Calculated properties

Calculations on a neutral scandium-site vacancy (site 2 of 3) in InN<sub>6</sub>Sc<sub>5</sub> in P2/m (24-atom cell, from the pure elements) with DFT-PBEsol yield a defect formation energy of 9.7 eV.

Calculations on Li4SeS3 in P3m1 with DFT-PBEsol yield an energy of formation of -0.9 eV per atom.

With HSE03, we obtain for the (110) surface of Si2CGe in I-42d (3.5 Å film) a theoretical smallest direct gap of 1.502 eV.

With DFT (LDA), we obtain for sulfur replacing phosphorus in c-BP (1 in 27) (remark: doubtful: it includes the strain energy of another functional's geometry) a substitution energy of 1.3 eV.

Calculations on AsIn<sub>3</sub>Sb<sub>2</sub>(100) in Imm2 (6.9 Å film) with PBEsol+D3 yield a theoretical band gap of 0.4 eV.

With DFT-PBEsol, we obtain for AlAs<sub>2</sub>Ga<sub>2</sub>Sb(100) in Pmn2<sub>1</sub> (8.2 Å film) an ionization potential of 5.0 eV.

With DFT-PBE, we obtain for zirconium replacing yttrium in half-Heusler PtSbY (1 in 8) a lattice constant a of 6.603 Å, a mean distance from the doped site to its 4 nearest neighbours of 2.724 Å and a change in volume per atom of -0.667 %.

Calculations on a 2D form of S<sub>2</sub>Se<sub>2</sub>TaW in Cm (1 layer) with PBE+D3(BJ) yield a cleavage energy of 0.6 J/m².

With DFT-PBEsol, we obtain for the (100) surface of BaFe2OS2 in Pmmn (5.8 Å film) an ionization potential of 3.6 eV.

Calculations on beta-Si<sub>2</sub>Sr(110) in I4<sub>1</sub>/amd (7.8 Å film) with DFT-r2SCAN yield a surface energy of 0.7 J/m².

With DFT-PBEsol, we obtain for NZr(10-10) in P6<sub>3</sub>/mmc (8.2 Å film) a mean distance to the nearest neighbour of 2.232 Å, a distance between the film's outermost nuclei of 6.707 Å and a shortest distance between two atoms of 2.170 Å.

With DFT-PBE, we obtain for Co<sub>2</sub>MnPd in P4mm a volume of 13 Å³ per atom.

With DFT-PBEsol, we obtain for a neutral Si-on-Be antisite (site 2 of 2) in Be2GeSiAs4 in I-4 (40-atom cell, from the pure elements) a defect formation energy of 2.2 eV.

Calculations on AgO<sub>3</sub>Ta(11-20) in R-3c (10.9 Å film) with DFT (LDA) (remark: doubtful: it includes the strain energy of another functional's geometry) yield a surface energy of 1.3 J/m².

With AM05, we obtain for a neutral Zn vacancy in MgZnSiO4 in Imma (28-atom cell) a net spin moment of the cell of 1.982 μB and a largest spin moment on one atom of 0.198 μB.

Calculations on a neutral Al-on-In antisite in InAl5N6 in P3m1 (48-atom cell) with DFT-PBEsol yield a mean outward shift of the defect site's first shell of neighbours of -0.189 Å and a largest shift of a host atom of 0.246 Å.

With rVV10, we obtain for the (11-20) surface of Na2TaNbO6 in R-3 (11.1 Å film) an electron affinity of 3.8 eV.

Calculations on B<sub>2</sub>Co<sub>2</sub>FeNi in Fmm2 with optB86b-vdW yield a density of states within about 0.2 eV of the Fermi level of 1.022 states/eV per atom, a spin polarisation near the Fermi level of -46.72 % and a largest spin moment on one atom of 1.813 μB.

With DFT-PBE, we obtain for InNaS<sub>2</sub>(11-20) in R-3m (7.6 Å film) an ionization potential of 5.7 eV.

Calculations on B20 CoGe(001) (9.3 Å film) with DFT-PBEsol yield a work function of 4.6 eV.

Calculations on CdHgS<sub>3</sub>Zn(010) in Cm (6.1 Å film) with PBE+D3 (remark: doubtful: it includes the strain energy of another functional's geometry) yield a surface energy of 0.6 J/m².

Calculations on a sheet of Al2TeSe in R3m (3 layers) with r2SCAN+rVV10 (remark: doubtful) yield an ionization potential of 5.1 eV.

With PBE+D3(BJ), we obtain for a neutral selenium-site vacancy (site 2 of 3) in In<sub>4</sub>SSe<sub>3</sub> in P3m1 (32-atom cell, from the pure elements) a defect formation energy of 2.3 eV.

With DFT-PBE, we obtain for rock-salt ClLi(001) (15.4 Å film) (remark: doubtful) a mean distance to the nearest neighbour of 2.528 Å.